Computed values

We ran RPBE on r2SCAN geometries on Pt_i in amorphous Ti47N33O20 (relaxed from the largest voids, mean over sites) (remark: the same calculation in r2SCAN missed its lab check; a learned potential made the glass; the glass settled further at some sites; a lower path may be missing; single hops understate the barrier to diffusion) and found that its min E_m (single hop) is 1.92 eV and its solution energy at the transition state of the lowest-barrier hop (bulk Pt reference) is 2.74 eV.

When the band of the skeletal bend at Mo bonded to four O (mixed with the motion of the slab's own bonds; one mode per cell) at the reacting site after the step O-H* + O-MoO2Cl* → (O)2MoO2* + HCl (earlier: MoO2Cl2 binds at O-H and loses Cl as HCl) on Si(100)-(2×1), with one OH and one H on each dimer, and every OH on the same side of the row (1.2 nm² cell) is calculated with r2SCAN+rVV10 (remark: not checked against measurements; the product may have lower forms; less sure, as it couples to atoms that were held), the infrared intensity per cell for polarization perpendicular to the surface is 0.0 km/mol.

When the etch step (*O)SiF3 + HF(g) → *OH + SiF4(g) (HF breaking the last Si-O back bond; once the site has reacted with 2 HF) on α-SiO2 (quartz) (10-10) with 7.6 vicinal Si–OH per nm² (1.31 nm² cell) is calculated with r2SCAN+rVV10, the newly formed O–H bond distance in the product state is 0.97 Å.

We ran PBEsol on rescaled r2SCAN geometries on a free-standing 2.45 nm thick (0001) film of Ta2N (space group P-3m1) (15 atomic layers, both faces Ta-terminated and cut 1.26 Å above the next N layer, 300 K, current along [11-20]) (remark: not checked against measurements) and found that its ballistic conductance per width G/W at -0.2 eV relative to the Fermi level is 21.5 G₀/nm, its ballistic conductance per width G/W at -0.1 eV relative to the Fermi level is 20.0 G₀/nm, its ballistic conductance per width G/W at +0.1 eV relative to the Fermi level is 17.4 G₀/nm and its ballistic conductance per width G/W at +0.2 eV relative to the Fermi level is 17.0 G₀/nm.

When Zn on Ga's site next to interstitial H in beta-Ga2O3 (space group C2/m) (on the Ga site with 4 O neighbours at a mean 1.84 Å, net spin 1 μB at charge +1 and 0 μB at charge 0) is calculated with HISS + one-dimensional multiphonon theory with HSE06 coupling (remark: the host also self-traps holes; such values missed their lab check badly, and real capture can be far faster), the direct multiphonon hole capture cross-section at 300 K, charge state 0 is 9.1e-15 cm².

When a C atom (bonded to 3 H and N; one of 2 alike) of intact adsorbed SiH3(NMe2) on a-HfO2 with OH coverage of 6.7 nm⁻² (coverage 0.84 per nm²) is calculated with r2SCAN on r2SCAN+rVV10 geometries (remark: one small patch, and a learned potential made the glass), the C Bader charge (ground state) is 0.35 e, the Bader charge of C with the core hole (hole charge included) is -0.78 e, the change in adsorbate Bader electron population from the ground state to the core-hole state (overestimates electron transfer) is 0.12 and the initial-state ΔBE(C 1s) range across like atoms (max − min) is 0.13 eV.

We ran RPBE//rev-vdW-DF2 on the reaction MoH2Cp2(g) + 2 SiH4(g) → MoSi2(s) + CpH(g) + 3/2 C2H4(g) + C2H2(g) + 3 H2(g) (remark: this method missed its lab check, putting depositions too far uphill) and found that its electronic contribution to the reaction energy is 0.16 eV, its reaction free energy at 200 °C with each gas at 1 bar is -2.18 eV, its reaction free energy at 300 °C with each gas at 1 bar is -2.67 eV and its reaction free energy at 400 °C with each gas at 1 bar is -3.16 eV.

We ran HSE06 on Ir substituting for Ga in wurtzite GaN (charge -1, spin 3/2, about C3v symmetry, nucleus: Ga with 4 N at 1.95 Å, 5.25 Å from the atom with the most spin) (remark: the isotropic part lacks core polarization) and found that its smallest-magnitude principal value of the ⁶⁹Ga hyperfine tensor is 6.15 MHz, its ⁶⁹Ga A-tensor eigenvalue of intermediate magnitude is 6.15 MHz and its largest-magnitude principal value of the ⁶⁹Ga hyperfine tensor is 7.51 MHz.

We ran r2SCAN on GaP (space group P63mc) (wurtzite structure, in tension along [0001], other stresses relaxed) and found that its strain perpendicular to both the pulling direction and [2-1-10] at 15% axial extension is -1.1 %, its strain perpendicular to both the pulling direction and [2-1-10] at 16.2% axial extension is -1.1 % and its strain perpendicular to both the pulling direction and [2-1-10] at 17.5% axial extension is -1.1 %.

We ran ωB97M-V/SMD//B3LYP-D4 on the aqueous cleavage of the Ti-N bond of Ti(OOH)(OH)2-NHTi(OH)3 (a cluster model of titanium nitride in peroxide) by HF (3 further explicit waters, etchant at 1 mol/L, a path on which the metal first binds the new group) (remark: this method missed its lab check; the change with temperature is unreliable; the metal has fewer neighbors than in many solids, so may react far more easily than its film; the metal may hold too few waters; ωB97M-V's barriers on metals are below measured ones; forms with a further bridge, which can be much lower, were left out) and found that its activation free energy at 80 °C (largest rise from the reactants or any earlier minimum) is 24.5 kJ/mol and its log10(k_Eyring/s⁻¹) per bond at 80 °C with 1 mol/L etchant is 9.3.

We ran r2SCAN+rVV10 on a Zr adatom on Pt(111) (remark: this method missed its lab check on barriers; the program warned about an electronic state) and found that its ΔE_hop, easy direction is 0.189 eV.

When a surface N atom (bonded to 3 Ta, and to Mo of the adsorbate; 0.1 Å above the adsorbate-free surface's top heavy atom) beside the adsorbed product of the step N-H* + MoO2Cl2 → N-MoO2Cl* + HCl on θ-TaN(0001), with a full layer of NH in the places of the next N (coverage 1.12 per nm²) is calculated with RPBE ΔSCF on r2SCAN+rVV10 geometries (remark: its lab check passed, but had no case like this; an idealized termination; the program warned about the relaxation's electronic state; the slab is probably too thin, so it may be 0.4 eV off; the product may have lower forms), the N 1s core-level binding energy relative to E_F (calibrated against one experimental peak) is 396.67 eV and the XPS chemical shift of N 1s from the substrate component is -1.35 eV.

When the reaction Al(dmap)I2* → Al(dmap)I* + I* on Al/Ni-terminated NiAl(110) (dmap: 1-dimethylamino-2-propoxide) is calculated with harmonic transition-state theory on rev-vdW-DF2 (remark: this method missed its lab check on barriers; a bond is so stretched that an adsorbate may be little more than its pieces; the barrier may be too low, as DFT didn't follow the whole path), the log10 k_fwd (s⁻¹) at 200 °C is 11.9, the log10 k_fwd (s⁻¹) at 300 °C is 12.0 and the log10 k_fwd (s⁻¹) at 400 °C is 12.1.

We ran rev-vdW-DF2 on r2SCAN+rVV10 geometries on the reaction Ge-Ge + CH3OH → Ge-OCH3 + H-Ge of one molecule with one Ge-Ge bond in amorphous GeSe (lowest found in a search over such bonds) (remark: the same calculation in r2SCAN+rVV10 missed its lab check on reaction energies; a learned potential made the glass) and found that its reaction energy relative to the gas-phase molecule and the pristine glass (negative = exothermic) is 0.68 eV.

We ran RPBE//r2SCAN+rVV10 on the reaction Zr(PEt3)* + 4 F* → ZrF4(PEt3)(g) at the added Zr atom (originally bonded to 6 F) on β-phase ZrF4(100) with a single added ZrF4 unit (1.54 nm² cell) (remark: not checked against measurements; a state may be metastable) and found that its energy change on desorption of the etch product is -0.50 eV.

When the reaction MeOH → OMe* + H* (dissociative adsorption) on bare rutile TiO2(110) (1.15 nm² cell) is calculated with transition-state theory on ωB97M-V//r2SCAN+rVV10 (remark: r2SCAN+rVV10 missed its lab check on barriers; sensitive to the slab's thickness), the base-10 logarithm of the rate constant (s⁻¹) at 100 °C, with the adsorbed state as the initial state is 10.3, the base-10 logarithm of the rate constant (s⁻¹) at 200 °C, with the adsorbed state as the initial state is 10.8, the base-10 logarithm of the rate constant (s⁻¹) at 300 °C, with the adsorbed state as the initial state is 11.1 and the base-10 logarithm of the rate constant (s⁻¹) at 400 °C, with the adsorbed state as the initial state is 11.3.